## Ga₂BP₃ (space group #119), keeping the Al₂BP₃ lattice
mBJ results
hole mass (harmonic mean over directions): 0.303 m_e

## KSnBrI₂ (space group #11)
optB88-vdW results
hole mass (harmonic mean over directions): 1.121 m_e
shear modulus (Hill average): 7.39 GPa
Young's modulus (Hill average): 18.84 GPa
Poisson's ratio (Hill average): 0.275

## gamma-potassium nitrate, -0.5% isotropic strain within the (10-10) plane
r2SCAN results
remark: doubtful
hole mass (harmonic mean over directions): 3.455 m_e

## W₃Te₂S₄ (space group #1)
HSE06 results
hole mass (harmonic mean over directions): 0.845 m_e